DFT results

Calculations on a missing O atom in quartz (SiO₂) (space group P3₂21) (charge -1, spin 1/2, about C1 symmetry, nucleus: O with 2 Si at 1.61 Å, 3.88 Å from the atom with the most spin) with HSE06 (remark: a lower, rearranged state exists) yield a principal ¹⁷O hyperfine value (smallest in size) of -4.55 MHz, a principal ¹⁷O hyperfine value (middle in size) of -4.60 MHz, a principal ¹⁷O hyperfine value (largest in size) of -5.96 MHz and a core-polarization part of the isotropic ¹⁷O hyperfine coupling of 0.15 MHz.
With HSE06, we obtain for Fe on Hf's site in monoclinic HfO2 (space group P21/c) (charge +2, spin 3, about C1 symmetry, nucleus: O with 3 Hf at 2.14 to 2.21 Å, 2.91 Å from the atom with the most spin) (remark: a lower, rearranged state exists) a principal ¹⁷O hyperfine value (smallest in size) of 11.7 MHz, a principal ¹⁷O hyperfine value (middle in size) of 12.0 MHz, a principal ¹⁷O hyperfine value (largest in size) of -48.3 MHz and a core-polarization part of the isotropic ¹⁷O hyperfine coupling of 16.9 MHz.
With HSE06, we obtain for Al on Ti's site in rutile TiO2 (space group P42/mnm) (charge +1, spin 1, about Cs symmetry, nucleus: O with 2 Ti at 1.87 to 2.06 Å and 1 Al at 1.92 Å, 2.66 Å from the atom with the most spin) a principal ¹⁷O hyperfine value (smallest in size) of -1.31 MHz, a principal ¹⁷O hyperfine value (middle in size) of -8.76 MHz, a principal ¹⁷O hyperfine value (largest in size) of -9.80 MHz and a core-polarization part of the isotropic ¹⁷O hyperfine coupling of 4.19 MHz.
Calculations on a missing Al atom next to a substitutional C impurity at the Al site in alpha-Al₂O₃ (charge +1, spin 3/2, about C1 symmetry, nucleus: O with 3 Al at 1.87 to 1.98 Å, with the most spin) with HSE06 (remark: a state with opposed spins is lower; the ground state is unsure) yield a principal ¹⁷O hyperfine value (smallest in size) of 23.0 MHz, a principal ¹⁷O hyperfine value (middle in size) of 23.1 MHz, a principal ¹⁷O hyperfine value (largest in size) of -98.8 MHz and a core-polarization part of the isotropic ¹⁷O hyperfine coupling of 34.1 MHz.